Task: estimate the PBEsol+D3(BJ) result for triclinic ClPSi (P1) (under uniaxial strain of +0.8% in the [001] direction).
Answer: hole effective mass m$_h$* harmonically averaged over directions 0.369 m0

Q: What does GGA-PBE give for orthorhombic GeO$_6$Si$_2$ (C222) (+1.5% [010] uniaxial strain, lateral dimensions fixed) (remark: doubtful)?
A: The hole effective mass m$_h$* harmonically averaged over directions is 3.289 m0.

Q: What does RPBE give for Y2TaNbO8 (C2)?
A: The hole effective mass m$_h$* harmonically averaged over directions is 1.847 m0.

Q: What does PBE+D3(BJ) give for trigonal ordered W$_{0.5}$Mo$_{0.5}$SSe (P3m1) ((0001) in-plane biaxial strain of +1%)?
A: The hole effective mass m$_h$* harmonically averaged over directions is 0.712 m0.

Task: estimate the PW91 result for trigonal ordered ScIn$_{0.5}$Ga$_{0.5}$O$_3$ (P-3m1) ((0001) in-plane biaxial strain of +1.6%).
Answer: hole effective mass m$_h$* harmonically averaged over directions 0.643 m0

Task: estimate the GGA-PBEsol result for monoclinic WO3 (P21/c) (+1% biaxial strain in the (001) plane) (remark: doubtful).
Answer: hole effective mass m$_h$* harmonically averaged over directions 1.733 m0

Task: estimate the GGA-PBE result for yavapaiite-type BaO$_8$P$_2$Sn (-4.5% [010] uniaxial strain, lateral dimensions fixed) (remark: doubtful).
Answer: hole effective mass m$_h$* harmonically averaged over directions 2.159 m0

Q: What does GGA-PBE give for KLiTa2O6 (R3) (remark: doubtful)?
A: The hole effective mass m$_h$* harmonically averaged over directions is 1.802 m0.